Simulation summary

* SnCd3SeTe3 (R3m, rhombohedral): N12 energy of formation -0.3 eV/atom
* BeAg2SnTe4 (I-4, tetragonal): DFT-HSE06 hole mass (harmonic mean over directions) 0.287 m_e
* Rb4H4TeSSe2 (Cm, monoclinic): HSE12s bulk modulus 10 GPa
* YLuPAsO8 (I-4m2, tetragonal): DFT-r2SCAN volume 12 Å³/atom
* ordered PbS0.2Se0.8 (R3m, rhombohedral): DFT-PBEsol volume 36 Å³/atom
* Hg2SnPbP4 (I-4): DFT-PBEsol (remark: without LO-TO splitting) top optical phonon 323 cm-1
* BiTlSe3 (R3m, rhombohedral): r²SCAN+D3(BJ) hole mass (harmonic mean over directions) 0.443 m_e
* Cu2InAlSe4 (I-4), +1.5% biaxial strain in the (001) plane, other dimensions held: DFT-r2SCAN (remark: without LO-TO splitting) top optical phonon 331 cm-1
* ZnZrF6 (R-3), -1.6% uniaxial strain along [0001]: DFT-PBEsol energy relative to the unstrained cell 0.614 meV/atom, uniaxial stress, positive in tension -0.748 GPa
* ordered GeS0.5Se0.5Te (P3m1, trigonal): r²SCAN+rVV10 lowest optical phonon at the zone centre (negative if imaginary) 21.48 cm⁻¹
* ZrNb (P4/nmm, tetragonal): DFT-PBEsol phonon-limited resistivity at 300 K 42 μΩ cm; vs experiment: Nb0.5Zr0.5 (alloy, Im-3m): resistivity 63 μΩ cm (polycrystal, 273 K, alloy wire)
* TaAu3 (P6_3/mmc, hexagonal): LAK volume 19 Å³/atom